monoclinic (P21/c) HfO2 where Al and Ge occupy 12.5% and 6.25% of the cation sites and compensating vacancies occupy 3.12% of the O sites, stress-free, one quasi-random Hf26Al4Ge2O62 cell | r2SCAN+rVV10 | effective coordination number of aluminum: 4.9 | mean bond length of aluminum atoms: 1.883 Å | effective coordination number of hafnium: 6.4 | mean bond length of hafnium atoms: 2.109 Å | effective coordination number of germanium: 5.1 | mean bond length of germanium atoms: 1.870 Å
wurtzite-type AlN with beryllium substituted on 25% and silicon on 25% of the cation sites, stress-free, one quasi-random Al24Be12Si12N48 cell | r2SCAN+rVV10 | effective coordination number of aluminum: 3.9 | mean bond length of aluminum atoms: 1.869 Å | effective coordination number of beryllium: 3.7 | mean bond length of beryllium atoms: 1.782 Å | effective coordination number of silicon: 3.9 | mean bond length of silicon atoms: 1.754 Å
layered hexagonal phase of Al0.67Sc0.33N with a boron cation fraction of 8.33%, constrained to stay flat, clamped to the wurtzite phase's (0001) plane at -1% biaxial strain, one quasi-random Al28Sc16B4N48 cell | r2SCAN+rVV10 | effective coordination number of aluminum: 3.4 | mean bond length of aluminum atoms: 1.847 Å | effective coordination number of scandium: 4.1 | mean bond length of scandium atoms: 2.052 Å | effective coordination number of boron: 2.9 | mean bond length of boron atoms: 1.496 Å
t-phase ZrO2 (P42/nmc) with 6.25% Al (cation-site basis) and 1.56% compensating O vacancies (O-site basis), clamped to the polar phase's (111) plane at 0% biaxial strain, in its own lowest orientation, one quasi-random Zr30Al2O63 cell | r2SCAN+rVV10 | effective coordination number of aluminum: 4.0 | mean bond length of aluminum atoms: 1.826 Å | effective coordination number of zirconium: 6.4 | mean bond length of zirconium atoms: 2.142 Å | effective coordination number of oxygen: 3.1 | mean bond length of oxygen atoms: 2.114 Å